Calculated properties

At the hybrid DFT (HSE06) level, a BaGeAs2(1 1 0) slab in I-42d, no. 122 (7.9 Å film) shows an average nearest-neighbor distance ⟨d_NN⟩ of 2.574 Å, an extent of the slab's atomic coordinates along the surface normal of 6.734 Å and a separation of the closest pair of atoms of 2.278 Å.
At the DFT (PBEsol) level, a (11-20) film of LaScNi2Si2 (about 8 Å thick (on the ordered crystal's own axes), with Y for the outermost La) shows an average nearest-neighbor distance ⟨d_NN⟩ of 2.483 Å, a z_max − z_min of the atomic positions of 6.374 Å and a substituent–host NN distance in the slab of 2.896 Å.
According to DFT (PBEsol), a (001)-oriented film of SrGe (about 10 Å thick, with Y for the outermost Sr) has an average nearest-neighbor distance ⟨d_NN⟩ of 2.849 Å, a z_max − z_min of the atomic positions of 8.441 Å and a substituent–host NN distance in the slab of 3.006 Å.
At the DFT (r2SCAN) level, a Sc4RhGa3(1 1 0) slab in P4/mmm, no. 123 (11.6 Å film) shows an average nearest-neighbor distance ⟨d_NN⟩ of 2.822 Å, an extent of the slab's atomic coordinates along the surface normal of 9.614 Å and a separation of the closest pair of atoms of 2.591 Å.
According to DFT (r2SCAN), a NbCo2Al3(1 1 0) slab in P4/mmm, no. 123 (4.0 Å film) has an average nearest-neighbor distance ⟨d_NN⟩ of 2.463 Å, an extent of the slab's atomic coordinates along the surface normal of 2.051 Å and a separation of the closest pair of atoms of 2.406 Å.
According to DFT (r2SCAN), a Ba2CaNbO6(0 1 0) slab in C2/m, no. 12 (8.9 Å film) has an average nearest-neighbor distance ⟨d_NN⟩ of 2.154 Å, an extent of the slab's atomic coordinates along the surface normal of 8.364 Å and a separation of the closest pair of atoms of 1.864 Å.
At the DFT (r2SCAN) level, the (11-20) surface of MgPbSSe in P-6m2 (9.9 Å film) shows an average nearest-neighbor distance ⟨d_NN⟩ of 2.661 Å, an extent of the slab's atomic coordinates along the surface normal of 8.448 Å and a separation of the closest pair of atoms of 2.490 Å.
According to DFT (PBEsol), a ScCoNiGe2(1 0 0) slab in I-4m2, no. 119 (3.8 Å film) has an average nearest-neighbor distance ⟨d_NN⟩ of 2.280 Å, an extent of the slab's atomic coordinates along the surface normal of 3.470 Å and a separation of the closest pair of atoms of 2.251 Å.
At the DFT (r2SCAN) level, the (11-20) surface of LiSrP in P-6m2 (8.5 Å film) shows an average nearest-neighbor distance ⟨d_NN⟩ of 2.582 Å, an extent of the slab's atomic coordinates along the surface normal of 6.465 Å and a separation of the closest pair of atoms of 2.313 Å.
According to DFT (r2SCAN), a MoRh3Al2(1 1 0) slab in P4/mmm, no. 123 (4.0 Å film) has an average nearest-neighbor distance ⟨d_NN⟩ of 2.520 Å, an extent of the slab's atomic coordinates along the surface normal of 2.117 Å and a separation of the closest pair of atoms of 2.514 Å.
At the DFT (r2SCAN) level, a MnSb2O6(11-20) slab in P-31m, no. 162 (10.4 Å film) shows an average nearest-neighbor distance ⟨d_NN⟩ of 1.975 Å, an extent of the slab's atomic coordinates along the surface normal of 9.663 Å and a separation of the closest pair of atoms of 1.870 Å.
According to DFT (PBEsol), an Ir2CoZn(11-20) slab in R3m, no. 160 (5.4 Å film) has an average nearest-neighbor distance ⟨d_NN⟩ of 2.464 Å, an extent of the slab's atomic coordinates along the surface normal of 4.278 Å and a separation of the closest pair of atoms of 2.411 Å.